DFT results

[HSE06 hybrid DFT] near-interface H interstitial in nitrided SiO2/4H-SiC on the polar faces, 4.7 Å into the 4H-SiC from interface 2, the C face, (000-1), of 4H-SiC against nitrided SiO2, bonded to 1 C at charge +1, bonded to 4 Si at charge -1 (remark: one site in one model; its depth differs with its charge; this method missed its lab check): thermodynamic transition level ε(+1/-1) relative to the 4H-SiC valence band maximum = 1.81 eV, (+1/-1) level below E_C of 4H-SiC = 1.32 eV, E(+1/-1) − E_V, with E_V of amorphous SiO2 = 4.14 eV, thermodynamic transition level (+1/-1), energy below the conduction band minimum of amorphous SiO2 = 3.34 eV